First-principles data

formula & space group & method & remark & result \\
\hline
Na6MnBr6Cl2 & Fm-3m & r²SCAN+U+rVV10 & - & calculated smallest direct band-gap energy Eg,dir 4.32 eV \\
K2Ca2USe6 & C2/m & HSE06 & - & calculated smallest direct band-gap energy Eg,dir 2.10 eV; calculated Eg^SOC 1.86 eV; calculated direct band gap with SOC 1.87 eV \\
Lu2 O12 W3 & C2/c & HSE06 & - & calculated smallest direct band-gap energy Eg,dir 5.30 eV; calculated Eg^SOC 5.21 eV; calculated direct band gap with SOC 5.28 eV \\
B2 Ca1 H8 O8 & P-1 & HSE06 & - & calculated smallest direct band-gap energy Eg,dir 7.36 eV; calculated Eg^SOC 7.26 eV \\
Li11 P5 Ti1 & Cm & HSE06 & - & calculated smallest direct band-gap energy Eg,dir 1.57 eV; calculated Eg^SOC 1.24 eV \\
TlAg2(CO3)2 & P-1 & HSE06 & - & calculated smallest direct band-gap energy Eg,dir 0.96 eV; calculated Eg^SOC 0.90 eV \\
Cs1 Ni2 Se3 & P-3m1 & HSE06 & - & calculated smallest direct band-gap energy Eg,dir 1.23 eV; calculated Eg^SOC 0.96 eV \\
MgMn2I6 & C2/m & HSE06 & - & calculated smallest direct band-gap energy Eg,dir 3.46 eV; calculated Eg^SOC 3.35 eV \\
FeAsTe & P21 & HSE06 & - & calculated smallest direct band-gap energy Eg,dir 1.39 eV; calculated Eg^SOC 0.98 eV; calculated direct band gap with SOC 1.34 eV \\
FrOH·H2O & Cmc21 & HSE06 & - & calculated smallest direct band-gap energy Eg,dir 5.49 eV; calculated Eg^SOC 5.44 eV; calculated direct band gap with SOC 5.46 eV \\
Br6 In2 K3 Rb1 & C2/m & HSE06 & - & calculated smallest direct band-gap energy Eg,dir 3.81 eV; calculated Eg^SOC 3.77 eV \\
C3H8ON2 & Fdd2 & HSE06 & - & calculated smallest direct band-gap energy Eg,dir 5.89 eV; calculated Eg^SOC 5.87 eV \\
C8H17N5O5Zn & C2 & HSE06 & - & calculated smallest direct band-gap energy Eg,dir 6.09 eV; calculated Eg^SOC 6.06 eV \\
Ba3 O9 Ti4 & C2 & r²SCAN+U & - & calculated smallest direct band-gap energy Eg,dir 0.90 eV \\
O8 P2 Sm1 Tb1 & I-4m2 & HSE06 & 4f levels left out & calculated smallest direct band-gap energy Eg,dir 7.87 eV \\
Mg5 Sb4 Sr1 & P-3m1 & HSE06 & - & calculated smallest direct band-gap energy Eg,dir 1.83 eV; calculated Eg^SOC 0.71 eV; calculated direct band gap with SOC 1.74 eV \\
Ce1 Cl5 S2 & P1 & HSE06 & - & calculated smallest direct band-gap energy Eg,dir 3.20 eV \\
Ag1 Rb1 Se1 & P-6m2 & HSE06 & - & calculated smallest direct band-gap energy Eg,dir 1.13 eV; calculated Eg^SOC 0.98 eV \\
N3 Rb3 Tc1 & P21/c & HSE06 & - & calculated smallest direct band-gap energy Eg,dir 2.30 eV; calculated Eg^SOC 2.24 eV \\
Ga1 P1 S1 Se3 & P1 & HSE06 & - & calculated smallest direct band-gap energy Eg,dir 2.90 eV; calculated Eg^SOC 2.39 eV \\
Ba2La2CoTe2O12 & R-3 & HSE06 & - & calculated smallest direct band-gap energy Eg,dir 4.05 eV; calculated Eg^SOC 4.01 eV \\
Ga4 Na3 Rb1 Se6 & C2/m & HSE06 & - & calculated smallest direct band-gap energy Eg,dir 2.11 eV; calculated Eg^SOC 2.07 eV \\
Hg1 O2 Zn1 & I-42d & HSE06 & - & calculated smallest direct band-gap energy Eg,dir 0.28 eV; calculated Eg^SOC 0.24 eV; calculated direct band gap with SOC 0.24 eV \\
B2 Cu1 F8 & C2/m & r²SCAN+rVV10 & - & calculated smallest direct band-gap energy Eg,dir 1.34 eV \\